Mg2Ta2Sc (I4/mmm); DFT-LDA; average volume per atom 18.8 Å^3/atom
TiSiGe (Fdd2), +3% uniaxial strain along [100]; MACE-MPA-0 (machine-learned potential); total energy per atom referenced to zero strain 8.560 meV per atom; uniaxial normal stress (compression negative) 5.797 GPa
MgAl2P2 (P6_3/mmc); r²SCAN; ΔEf -0.56 eV/atom
V6AlSn (R-3); HSEsol; computed bandgap energy 0.00 eV